DFT results

| formula | space group | theory | reflectance at a wavelength of 450 nm [%] | reflectance at a wavelength of 550 nm [%] | reflectance at a wavelength of 633 nm [%] | reflectance at a wavelength of 650 nm [%] |
|---|---|---|---|---|---|---|
| Pd2Pt3B2 | C2/m | r²SCAN | 47 | 52 | 56 | 58 |
| BaPd2Ge2 | P4/nmm | r²SCAN | 38 | 62 | 67 | 68 |
| tetragonal GaPt9Sc2 | No. 123 | r²SCAN | 63 | 60 | 56 | 54 |
| monoclinic Ga2Au4La3 | No. 12 | r²SCAN | 45 | 54 | 60 | 61 |
| tetragonal InMgSc2C | No. 123 | r²SCAN | 41 | 39 | 44 | 45 |
| orthorhombic RhNiFe2 | No. 65 | r²SCAN | 59 | 59 | 58 | 57 |
| rhombohedral Bi2Au9Ba | No. 166 | r²SCAN | 52 | 56 | 54 | 55 |
| orthorhombic IrTiP | No. 62 | r²SCAN | 50 | 53 | 53 | 54 |
| Ta5W | P4/mmm | r²SCAN | 46 | 44 | 47 | 48 |
| La2ScHfAs4 | P2/m | r²SCAN | 39 | 40 | 39 | 38 |
| orthorhombic GaAu2Cu4 | No. 65 | r²SCAN | 58 | 65 | 75 | 76 |
| tetragonal Sn3CuPt4La2 | No. 115 | r²SCAN | 43 | 51 | 48 | 48 |
| orthorhombic AlPtBa | No. 62 | r²SCAN | 52 | 55 | 57 | 58 |
| tetragonal Ti2Y2O5Te2 | No. 139 | r2SCAN+rVV10 | 26 | 27 | 25 | 24 |
| tetragonal Bi2NiZr4 | No. 140 | r²SCAN | 42 | 47 | 46 | 46 |
| rhombohedral In3LaTe4 | No. 166 | r2SCAN+rVV10 | 50 | 42 | 38 | 36 |
| La2Au4ZnGe3 | P-4m2 | r²SCAN | 51 | 51 | 53 | 53 |
| orthorhombic Ru5Sc6Si | No. 65 | r²SCAN | 41 | 45 | 48 | 49 |
| SrAu2Al | Pnma | r²SCAN | 56 | 56 | 61 | 63 |
| cubic InZnNi2 | No. 225 | r²SCAN | 24 | 44 | 55 | 55 |
| Sr2AuBi2 | C2/m | r2SCAN+rVV10 | 44 | 44 | 44 | 44 |
| rhombohedral Bi4As3 | No. 166 | r2SCAN+rVV10 | 86 | 86 | 86 | 86 |
| Ag2AuF | P4/mmm | r²SCAN | 33 | 60 | 69 | 69 |
| cubic AlZnMgCa | No. 216 | r²SCAN | 55 | 73 | 73 | 73 |